Calculations on gaseous Mo(CO)3(PMe3) (name: tricarbonyl(trimethylphosphine)molybdenum) with ωB97M-V//ωB97X-D3(BJ) yield a share of the extra electron's orbital in the relaxed anion that lies outside the free atoms' occupied shells of 17 % and a root-mean-square radius of the extra electron's orbital in the relaxed anion of 2.4 Å.
With ωB97M-V//ωB97X-D3(BJ), we obtain for gaseous SnMe3(SiCl3) (name: trimethyl(trichlorosilyl)tin) a share of the extra electron's orbital in the relaxed anion that lies outside the free atoms' occupied shells of 7 % and a root-mean-square radius of the extra electron's orbital in the relaxed anion of 2.5 Å.
Calculations on gaseous GaMe2(NEt2) (name: (diethylamido)dimethylgallium) with ωB97M-V//ωB97X-D3(BJ) (remark: the ion is at best metastable) yield a share of the extra electron's orbital in the relaxed anion that lies outside the free atoms' occupied shells of 13 % and a root-mean-square radius of the extra electron's orbital in the relaxed anion of 2.5 Å.